## MnV$_2$S$_4$ in C2/m
DFT (r2SCAN) results
formation enthalpy: -1.20 eV per atom